DFT results

GaCuGeSiAsP3 [P1], (112) surface plane by r²SCAN (remark: may be polar) → surface energy γ 1.05 J/m²
Zn3HgS4 [P-43m] by r²SCAN+rVV10 → magnetic moment 0.00 μB per atom
Nd3SrTe4 [R-3m] by r²SCAN, from the optical spectrum → intraband plasma frequency 3.81 eV
Pd6CeO8 [Cmmm] by r²SCAN → ΔHf -1.11 eV atom⁻¹